## AgCuHgSnTe4 [I-4], +1.5% uniaxial strain along [100]
BEEF-vdW results
volume per atom: 34.2 A^3/atom

## Cd2WMoN4 [P-6m2]
MS-B86bl results
volume per atom: 11.6 A^3/atom